thermal atomic layer deposition of Ti5Si3 on Si/Ti-terminated Ti5Si3(0001), first dose [Ti(N(CH3)2)4], second dose SiH2Cl2, doses: 10 Pa for 2 s then 100 Pa for 10 s, with 5 s purges / a mean-field microkinetic model on RPBE//rev-vdW-DF2 (worse than guessing on published processes) (remark: this model missed its lab check; the model has no sink for the precursor's carbon, so any that stays limits growth; some by-products' volatility is assumed; no growth of Ti5Si3, with solid TiCl3 favoured; that may be false, as this functional puts deposition too far uphill) / net Si loading per cycle at T = 100 °C 0.00 atoms/nm² / net Ti loading per cycle at T = 100 °C 0.00 atoms/nm² / net Si loading per cycle at T = 200 °C 0.00 atoms/nm² / net Ti loading per cycle at T = 200 °C 0.00 atoms/nm²
oxidation of the Si-Si bond in the silicon cluster model SiH(SiH3)(OH)-SiH3 by H2SO5 in aqueous solution, 3 further explicit waters, etchant at 1 mol/L, its parts already together, multistep oxidation / B3LYP-D4/C-PCM (remark: this method missed its lab check) / free energy difference at 25 °C between the two points that fix the ωB97M-V barrier (upper minus lower) 69.9 kJ mol⁻¹